DFT results

## ErHPo [P-6m2]
r2SCAN meta-GGA results
formation enthalpy: -1.07 eV atom⁻¹

## Sr3MgO [Pm-3m]
r2SCAN+rVV10 results
crystallographic density D_x: 3.42 g/cm3
energy relative to competing phases: 68 meV per atom
cohesive energy (E_coh): 3.28 eV atom⁻¹
Fermi-level density of states: 0.72 per eV per atom

## tetragonal Cd2SnSiP4 [I-4, tetragonal]
r2SCANh results
remark: without LO-TO splitting
highest-frequency Γ mode without LO–TO splitting: 464 cm-1

## Ga2Ti8GeO21 [Imm2]
B3LYP, of the electrons alone, at long wavelengths results
refractive index (RI): 1.947
birefringence δ: 0.630

## Li11Nb12O36 [P1]
r2SCAN meta-GGA results
formation enthalpy: -2.75 eV atom⁻¹

## orthorhombic PmCu2BS4(110) surface [Ama2, orthorhombic]
r2SCAN meta-GGA results
remark: perhaps lowered by a distortion
surface energy: 0.62 J m⁻²

## LuNiC2 [Cm], (010) surface, no spin
r2SCAN meta-GGA results
surface energy: 1.99 J m⁻²

## tetragonal TaNb6Al [I4/mmm, tetragonal]
r2SCAN meta-GGA results
formation enthalpy: -0.09 eV atom⁻¹

## Ca3Al2Si2Te2 [R-3m], temperature: 300
r2SCAN meta-GGA results
four-phonon scattering fraction for heat-carrying modes at 300 K from the Boltzmann transport equation with r2SCAN: 7.7 %
cutoff MFP giving half of the total lattice thermal conductivity at 300 K by the BTE with the r2SCAN meta-GGA: 27.3 nm

## TiVC2 [P-3m1]
r2SCAN meta-GGA results
calculated bandgap: 0.00 eV

## rhombohedral AlZrTe3 [R3m, rhombohedral]
r2SCAN+D4 results
formation enthalpy: -0.74 eV atom⁻¹

## orthorhombic InSiAs(010) surface [Imm2, orthorhombic]
r2SCAN+rVV10 results
surface energy: 0.68 J m⁻²

## hexagonal Ti2InN [P63/mmc, hexagonal]
r2SCAN meta-GGA results
formation enthalpy: -1.22 eV atom⁻¹

## monoclinic Sc15Os5C19 [Cm, monoclinic]
r2SCAN+rVV10 results
V/N: 11.8 Å^3/atom

## rhombohedral LiBiSe2 [R-3m, rhombohedral]
r2SCAN+rVV10 results
formation enthalpy: -0.83 eV atom⁻¹

## monoclinic K6NaGeO3(PO4)S [P21, monoclinic]
HSE06 hybrid DFT results
calculated bandgap: 4.10 eV